According to r2SCAN+U, the (11-23) surface of NdFe3(BO3)4 in R32 (ending in O over 2 O, O and Nd and, on the other side, ending in O over 2 O and B) has a mean surface energy of 1.05 J/m², a filled surface states above valence top of 0.65 eV, an empty surface states below conduction bottom of 0.57 eV and a mean tensile surface stress averaged over directions of 1.2 N/m.

According to HSE06 hybrid DFT, Na migration by the interstitial mechanism in La2O3 in P-3m1 (hexagonal, charge +1) has a migration barrier (within the (0 0 1) plane) of 1.45 eV.

At the HSE06 hybrid DFT level, a (101̄) slab of perovskite SrBiO₃ (O-terminated, with O and O beneath, from the bulk band edges) shows an ionization energy of 4.8 eV.

According to r2SCAN with HSE06 band edges, a Zn-site vacancy in ZnAlPSe in R3m (remark: further charges may be stable) has a unpaired electrons (charge -1) of 1 and a unpaired electrons (charge -2) of 0.00.

According to DD-RSH-CAM, In incorporated on the Cd sublattice in wurtz-stannite Ag₂CdGeS₄ (remark: further charges may be stable) has a transition level above valence band (+1/-1) of 2.23 eV and a transition level below conduction band (+1/-1) of 0.04 eV.

According to r2SCAN+rVV10 with HSE06 band edges, interstitial H in Mg₃ZnSe₄ in P4̄3m (in the growth limit that most favours this defect) has a formation energy with Fermi level in mid gap of 1.84 eV.

At the r2SCAN meta-GGA level, a (101) slab of Bi₂FeO₆ in P4₂/mnm (O-terminated, with BiO and BiO beneath) shows a work function of 5.9 eV.

According to r2SCAN with HSE06 band edges, S on N's site in Mg2PN3 in Cmc21 (site 8b at 0.14 0.2 0.55, in the growth that favours it most) has a formation energy with Fermi level at valence band top (charge +1) of 0.43 eV, a formation energy with Fermi level at valence band top (charge 0) of 4.22 eV and a formation energy with Fermi level at valence band top (charge -1) of 7.19 eV.

At the r2SCAN meta-GGA level, a neutral P-site vacancy in Zn₄P₆ON₁₂ in I4̄3m (P-rich conditions) shows a unrelaxed formation energy of 13.21 eV and a change of net moment of 1 μB.

According to r2SCAN meta-GGA, a (100) slab of La₂ZnAl in P4/mmm (ZnAl-terminated, with 2 La beneath) has a work function of 4.2 eV.

According to r2SCAN meta-GGA, N incorporated on the O sublattice paired with Li incorporated on the Zn sublattice in wurtzite zinc monoxide in P6₃mc (remark: Li_Zn probably holds its hole too weakly here) has a binding energy (positive if they attract) (Li_Zn(-1) + N_O(0) → Li_Zn–N_O(-1)) of 0.11 eV.

At the r2SCAN+rVV10 level, a (101̄4) slab of PbSnTe₂ in R3m (Pb-terminated, with Te beneath, from the bulk band edges) shows an electron affinity of 4.1 eV.

At the r2SCAN with HSE06 band edges level, Li incorporated on the Ca sublattice in Ca₂Ge₃O₈ in C2/m (remark: further charges may be stable) shows a unpaired electrons (charge +1) of 0.00, a unpaired electrons (charge 0) of 1 and a unpaired electrons (charge -1) of 0.00.

At the r2SCAN meta-GGA level, a (331̄) slab of Mg₂CdO₃ in Cc (O-terminated, with Mg₂CdO beneath, from the bulk band edges) shows an ionization energy of 6.0 eV.

At the HSE06 hybrid DFT level, a random alloy of Sr₃Si₀.₈₇₅Ge₀.₁₂₅O in Pnma shows a calculated band gap of 0.7 eV.

According to r2SCAN+rVV10, a (001) slab of La₂Sb in I4/mmm (La-terminated, with Sb beneath) has a surface energy of 0.8 J/m².

According to r2SCAN with HSE06 band edges, Sb incorporated on the Sn sublattice in BeSnP₂ in I4̄2d has a unpaired electrons (charge +1) of 0.00, a unpaired electrons (charge 0) of 1 and a unpaired electrons (charge -1) of 0.00.

At the r2SCAN with HSE06 band edges level, a Ba-site vacancy in Ba₂Zr₇O₁₆ in R3̄ (in the growth limit that most favours this defect) shows a formation energy with Fermi level at valence band top (charge +3) of -0.11 eV, a formation energy with Fermi level at valence band top (charge +1) of 1.37 eV, a formation energy with Fermi level at valence band top (charge 0) of 2.75 eV and a formation energy with Fermi level at valence band top (charge -2) of 5.54 eV.

At the r2SCAN meta-GGA level, Cl on C's site next to Mg on Si's site in 4H-SiC in P63mc shows a lowest energy found relative to the nearest pair (charge +1, 3.61 Å apart) of 1.42 eV.

At the r2SCAN with HSE06 band edges level, interstitial O in SrCa4O5 in C2/m shows a transition level above valence band (+1/0) of 0.38 eV, a transition level below conduction band (+1/0) of 4.78 eV, a transition level above valence band (0/-2) of 3.20 eV and a transition level below conduction band (0/-2) of 1.96 eV.

According to HSE06 hybrid DFT, Al incorporated on the Zr sublattice in K₂Zr(BO₃)₂ in R3̄m (remark: further charges may be stable) has a transition level above valence band (0/-1) of 0.72 eV and a transition level below conduction band (0/-1) of 4.58 eV.

At the r2SCAN meta-GGA level, a (112) slab of LaPd₆Bi in P4/mmm (LaPd₆Bi-terminated, with LaPd₆Bi beneath) shows a tensile surface stress averaged over directions of 2.1 N/m.

At the HSE06 hybrid DFT level, a (101) slab of Cu₂InGaTe₄ in I4̄ (Cu-terminated, with Te beneath, from the bulk band edges) shows an electron affinity of 3.9 eV.

At the r2SCAN meta-GGA level, the (100) surface of Mn2NbAl in Fm-3m (ending in NbAl over 2 Mn) shows a work function of 3.8 eV.